Within rev-vdW-DF2, ZrNbB$_4$ (Immm, orthorhombic) (remark: doubtful: it includes the strain energy of another functional's geometry) is found to have a mixing energy relative to ZrB$_2$ and NbB$_2$ in the P6/mmm structure of 0.258 meV per atom.